First-principles data

Task: estimate the r2SCAN meta-GGA result for Hf-site Zr (Zr_Hf) (3-fold site) in hexagonal HfMoN2 (P-6) (dopant: Zr, 11.1%).
Answer: density of states within about 0.4 eV of the Fermi level 0.187 states/eV per atom

Task: estimate the revTPSS result for Se-site As (As_Se) (site 1 of 3) in trigonal NbMoSSe3 (P3m1) (sublattice concentration 1/12) (remark: doubtful).
Answer: density of states within about 0.4 eV of the Fermi level 0.535 states/eV per atom

Q: What does r2SCAN+D3(BJ) give for monoclinic Ag5CuSn2 (Pm)?
A: The density of states within about 0.4 eV of the Fermi level is 0.256 states/eV per atom.

Task: estimate the DFT-LDA result for Rh3AgCu4 (P3m1).
Answer: density of states within about 0.4 eV of the Fermi level 0.867 states/eV per atom